DFT results

La3FeWO6S3 (space group P63/m) by r2SCAN -> EFG tensor eigenvalue Vzz for W -48.3 ×10²¹ V/m², asymmetry parameter η of the W EFG tensor 0.00, EFG tensor eigenvalue Vzz for O 3.73 ×10²¹ V/m², asymmetry parameter η of the O EFG tensor 0.87, modulus of the oxygen nuclear quadrupole coupling e²Qq/h 2.31 MHz, highest NQR transition frequency for O 0.624 MHz
Hf₄Fe₃Pd (space group Pmmm) by r2SCAN -> EFG tensor eigenvalue Vzz for Pd 5.66 ×10²¹ V/m², asymmetry parameter η of the Pd EFG tensor 0.13, modulus of the palladium nuclear quadrupole coupling e²Qq/h 90.3 MHz, highest NQR transition frequency for Pd 27.0 MHz
C₁₃H₁₆ClN₅O₃PtS (space group P-1) by r2SCAN+rVV10 -> EFG tensor eigenvalue Vzz for S 19.4 ×10²¹ V/m², asymmetry parameter η of the S EFG tensor 0.88, modulus of the sulfur nuclear quadrupole coupling e²Qq/h 32.5 MHz, highest NQR transition frequency for S 18.2 MHz, EFG tensor eigenvalue Vzz for Cl 18.0 ×10²¹ V/m², asymmetry parameter η of the Cl EFG tensor 0.29
BaAl₂Se₄ (space group Cccm) by r2SCAN+rVV10 -> EFG tensor eigenvalue Vzz for Ba 6.33 ×10²¹ V/m², asymmetry parameter η of the Ba EFG tensor 0.21, modulus of the barium nuclear quadrupole coupling e²Qq/h 36.1 MHz, highest NQR transition frequency for Ba 18.2 MHz, EFG tensor eigenvalue Vzz for Al -0.75 ×10²¹ V/m², asymmetry parameter η of the Al EFG tensor 0.22
BaPdZnSn₂ (space group I-4m2) by r2SCAN -> EFG tensor eigenvalue Vzz for Ba 0.37 ×10²¹ V/m², asymmetry parameter η of the Ba EFG tensor 0.00, modulus of the barium nuclear quadrupole coupling e²Qq/h 2.08 MHz, highest NQR transition frequency for Ba 1.04 MHz, EFG tensor eigenvalue Vzz for Pd -1.14 ×10²¹ V/m², asymmetry parameter η of the Pd EFG tensor 0.00
Sr2YTaO6 (space group P21/c) by r2SCAN -> EFG tensor eigenvalue Vzz for Ta 3.43 ×10²¹ V/m², asymmetry parameter η of the Ta EFG tensor 0.71, modulus of the tantalum nuclear quadrupole coupling e²Qq/h 263 MHz, highest NQR transition frequency for Ta 53.3 MHz
Nb₅Zn (space group Cmmm) by r2SCAN -> EFG tensor eigenvalue Vzz for Zn -0.84 ×10²¹ V/m², asymmetry parameter η of the Zn EFG tensor 0.56, modulus of the zinc nuclear quadrupole coupling e²Qq/h 2.48 MHz, highest NQR transition frequency for Zn 0.705 MHz
Tl₂SrV₃F₁₂ (space group C2/m) by r2SCAN+U -> EFG tensor eigenvalue Vzz for Tl -10.6 ×10²¹ V/m², asymmetry parameter η of the Tl EFG tensor 0.23, EFG tensor eigenvalue Vzz for Sr -6.85 ×10²¹ V/m², asymmetry parameter η of the Sr EFG tensor 0.61, modulus of the strontium nuclear quadrupole coupling e²Qq/h 50.5 MHz, highest NQR transition frequency for Sr 8.16 MHz
Sr₃PdZn₃ (space group C2/m) by r2SCAN -> EFG tensor eigenvalue Vzz for Pd -4.12 ×10²¹ V/m², asymmetry parameter η of the Pd EFG tensor 0.61, modulus of the palladium nuclear quadrupole coupling e²Qq/h 65.7 MHz, highest NQR transition frequency for Pd 18.5 MHz
Sr₂CaZnN (space group P4/mmm) by r2SCAN+rVV10 -> EFG tensor eigenvalue Vzz for Sr -18.5 ×10²¹ V/m², asymmetry parameter η of the Sr EFG tensor 0.03, modulus of the strontium nuclear quadrupole coupling e²Qq/h 136 MHz, highest NQR transition frequency for Sr 22.7 MHz, EFG tensor eigenvalue Vzz for Ca -11.4 ×10²¹ V/m², asymmetry parameter η of the Ca EFG tensor 0.00
CaRu₂P₂ (space group I4/mmm) by r2SCAN -> EFG tensor eigenvalue Vzz for Ca -1.86 ×10²¹ V/m², asymmetry parameter η of the Ca EFG tensor 0.00, modulus of the calcium nuclear quadrupole coupling e²Qq/h 1.83 MHz, highest NQR transition frequency for Ca 0.393 MHz, EFG tensor eigenvalue Vzz for Ru 2.55 ×10²¹ V/m², asymmetry parameter η of the Ru EFG tensor 0.00
InIBr₂ (space group P-1) by r2SCAN+rVV10 -> EFG tensor eigenvalue Vzz for In 0.83 ×10²¹ V/m², asymmetry parameter η of the In EFG tensor 0.48, modulus of the indium nuclear quadrupole coupling e²Qq/h 15.5 MHz, highest NQR transition frequency for In 2.53 MHz, EFG tensor eigenvalue Vzz for I -46.0 ×10²¹ V/m², asymmetry parameter η of the I EFG tensor 0.36
BaSrSb (space group P4/nmm) by r2SCAN+rVV10 -> EFG tensor eigenvalue Vzz for Ba -1.43 ×10²¹ V/m², asymmetry parameter η of the Ba EFG tensor 0.00, modulus of the barium nuclear quadrupole coupling e²Qq/h 8.16 MHz, highest NQR transition frequency for Ba 4.08 MHz, EFG tensor eigenvalue Vzz for Sr -4.23 ×10²¹ V/m², asymmetry parameter η of the Sr EFG tensor 0.00
CoNi₅Zn₆ (space group Cmmm) by r2SCAN -> EFG tensor eigenvalue Vzz for Co 2.82 ×10²¹ V/m², asymmetry parameter η of the Co EFG tensor 0.10, modulus of the cobalt nuclear quadrupole coupling e²Qq/h 28.7 MHz, highest NQR transition frequency for Co 6.14 MHz
CsBi(CO3)2 (space group C2/c) by r2SCAN -> EFG tensor eigenvalue Vzz for Cs -4.50 ×10²¹ V/m², asymmetry parameter η of the Cs EFG tensor 0.21, modulus of the cesium nuclear quadrupole coupling e²Qq/h 0.373 MHz, highest NQR transition frequency for Cs 0.080 MHz, EFG tensor eigenvalue Vzz for Bi 25.3 ×10²¹ V/m², asymmetry parameter η of the Bi EFG tensor 0.17
La₂Pd₂Te (space group P4/mbm) by r2SCAN+rVV10 -> EFG tensor eigenvalue Vzz for La -6.59 ×10²¹ V/m², asymmetry parameter η of the La EFG tensor 0.58, modulus of the lanthanum nuclear quadrupole coupling e²Qq/h 32.8 MHz, highest NQR transition frequency for La 6.79 MHz, EFG tensor eigenvalue Vzz for Pd 8.87 ×10²¹ V/m², asymmetry parameter η of the Pd EFG tensor 0.38